DFT results

crystal; case; theory; remark; result
Si(100) (2×1) reconstructed surface with every dimer atom capped by one Cl; reaction PH3 → PH2* + H* (opening one of the surface's Si-Si bonds), slab cell with a surface area of 1.18 nm²; HSE06-D3(BJ)//r2SCAN+rVV10; r2SCAN+rVV10 missed its lab check on barriers; "activation barrier (from the adsorbed state) 1.73 eV; transition-state energy (relative to the separated reactants) 1.55 eV"
amorphous Si3N4 with 4.3 NH2 and 4.3 NH per nm²; reaction NH2* + imidazole → N2C3H3* + NH3, 1.16 nm² cell; HSE06-D3(BJ)//r2SCAN+rVV10; "r2SCAN+rVV10 missed its lab check on barriers; its edge-sharing tetrahedra may be unusually reactive; one patch of a glass that a learned potential made; other bonds change too; the slab has a lower form"; "activation barrier (from the adsorbed state) 1.71 eV; transition-state energy (relative to the separated reactants) 0.68 eV"
α-cristobalite SiO2(101) with 4.9 single silanols per nm²; etch step (*O)3Si(NH2) + HF(g) + H2O(g) → (*O)3SiF + H2O(g) + NH3(g) (HF replacing NH2, with H2O as the proton's relay), 1.63 nm² cell; HSE06-D3(BJ)//r2SCAN+rVV10; r2SCAN+rVV10 missed its lab check on barriers; "activation barrier (from the adsorbed state) 0.63 eV; transition-state energy (relative to the separated reactants) -0.68 eV; reverse barrier (from the adsorbed products) 1.11 eV; overall barrier (largest rise from any state to a later one, desorption included) 1.24 eV"
Si(001)-(2×1):H surface, apart from the reacting sites; "reaction H2O(g) → OH* + H* (dissociative adsorption; OH goes to the Si atom and H to the Ge atom) at the two atoms of one dimer (bare Si and bare Ge), lateral cell area of 2.36 nm²"; rev-vdW-DF2//r2SCAN+rVV10; r2SCAN+rVV10 missed its lab check on barriers; "activation barrier (from the adsorbed state) 0.37 eV; transition-state energy (relative to the separated reactants) -0.30 eV; reverse barrier 1.79 eV"